First-principles data

With MS1, we obtain for Sn2GeSe3 (C2/c, No. 15) (remark: doubtful: it includes the strain energy of another functional's geometry) a ΔE relative to the Immm configuration of -0.286 meV per atom.